Calculated properties

crystal	system	theory	remark	reaction energy of the ligand's uptake [eV]
HfF4 (100)	reaction Hf(NH2)* + F* + NH3(g) → Hf(NH2)2* + HF(g) at a top Hf atom (originally bonded to 6 F), lateral cell area of 1.52 nm²	rev-vdW-DF2//r2SCAN+rVV10	not checked against measurements	0.86
α-AlF3(01-12) decorated with a single added AlF3 unit	reaction Al* + F* + NH3(g) → Al(NH2)* + HF(g) at the added Al atom (originally bonded to 5 F), lateral cell area of 1.92 nm²	r2SCAN+rVV10	not checked against measurements	0.37
ScF3(100) (5-fold-coordinated site)	reaction Sc* + F* + CF3COOH(g) → Sc(CF3COO)* + HF(g) at a top Sc atom (originally bonded to 5 F), lateral cell area of 1.62 nm²	rev-vdW-DF2//r2SCAN+rVV10	not checked against measurements; includes a rearrangement of the surface	-0.61
fluorinated monoclinic HfO2(-111) surface at a F coverage of 18.3 nm⁻²	reaction Hf(OCH3)* + F* + CH3OH(g) → Hf(OCH3)2* + HF(g) at a top Hf atom (originally bonded to 6 F; already out on the surface, 6.3 Å from its lattice site), restructured surface, 1.31 nm² supercell	HSE06-D3(BJ)//r2SCAN+rVV10	not checked against measurements; includes a rearrangement of the surface; the surface has many rebuilt forms, and lower ones may exist; the surface is metastable, as it has a lower form	0.15
SnF4 (001)	reaction Sn* + F* + Htfac(g) → Sn(tfac)* + HF(g) (tfac = trifluoroacetylacetonate) at a top Sn atom (originally bonded to 6 F), lateral cell area of 1.65 nm²	ωB97M-V//r2SCAN+rVV10	not checked against measurements	-0.35
amorphous ZrF4	reaction Zr(acac)2* + F* + Hacac(g) → Zr(acac)3* + HF(g) at a top Zr atom (originally bonded to 6 F), 1.39 nm² cell	ωB97M-V//r2SCAN+rVV10	not checked against measurements; a state may be metastable; crowded by its periodic images; one site of one small amorphous model	0.60